First-principles data

InRbTe₂ (I4/mcm) by derived from DFT (r2SCAN) → r2SCAN mean-field band gap underlying one-shot GW 1.53 eV
Cd2Sb2O7 (C2/m) by derived from DFT (r2SCAN) → r2SCAN mean-field band gap underlying one-shot GW 1.64 eV
Cd4Te2SeS (I-4) by derived from DFT (r2SCAN) → r2SCAN mean-field band gap underlying one-shot GW 1.10 eV
Cd₂HgTe₃ (Cc) by derived from DFT (r2SCAN) → r2SCAN mean-field band gap underlying one-shot GW 0.58 eV
Ca2CrNbO6 (P21/c), start: r²SCAN by DFT (r2SCAN) → r2SCAN mean-field band gap underlying one-shot GW 1.99 eV
Bi₃O₆Sc (R3̄), start: r²SCAN by derived from DFT (r2SCAN) → r2SCAN mean-field band gap underlying one-shot GW 2.36 eV
ordered AgBTe₀.₅Se₁.₅ (C2) by derived from DFT (r2SCAN) → r2SCAN mean-field band gap underlying one-shot GW 1.74 eV
CsCuO₂ (Cmcm) by derived from DFT (r2SCAN) → r2SCAN mean-field band gap underlying one-shot GW 1.35 eV
Ga₂O₃ (Cc) by derived from DFT (r2SCAN) → r2SCAN mean-field band gap underlying one-shot GW 2.83 eV
ordered Hg₀.₁₂₅Cd₀.₈₇₅Te (F4̄3m) by derived from DFT (r2SCAN) → r2SCAN mean-field band gap underlying one-shot GW 0.90 eV
CrFeO₆Te (P4₂nm) by DFT (r2SCAN) → r2SCAN mean-field band gap underlying one-shot GW 0.98 eV
Li₆Nb₂O₇ (P1̄) by derived from DFT (r2SCAN) → r2SCAN mean-field band gap underlying one-shot GW 0.43 eV